Simulation summary

At the DFT (PBEsol) level, WMoIrAl in Pmmm shows a bulk modulus of 268 GPa.